First-principles data

Calculations on A-site-ordered perovskite PrCu₃Ru₄O₁₂ with r²SCAN (remark: 4f moments left out) yield a logarithmic derivative of the magnetic moment with respect to volume of 1.06 and a hydrostatic bulk modulus of 236 GPa.
With r²SCAN, we obtain for Zr3TiSb2 (Immm) a logarithmic derivative of the magnetic moment with respect to volume of 2.43 and a hydrostatic bulk modulus of 115 GPa.